Simulation summary

| Crystal | Case | Functional | Remark | Surface distortion energy [eV] | Adsorbate contribution to the deformation energy [eV] | Adsorbate-surface interaction energy E_int at the adsorbed geometry [eV] | Change in nonlocal dispersion energy on adsorption [eV] |
|---|---|---|---|---|---|---|---|
| BuPO3H2 adsorbed on α-cristobalite SiO2(101) with 2.4 OSiMe3 and 2.4 OH per nm² | non-dissociative adsorption, θ = 0.61 nm⁻² | r2SCAN+rVV10 | distant slab atoms move, so it may depend on the cell's size; one of several forms of this termination | 0.43 | 0.18 | -1.89 | -0.54 |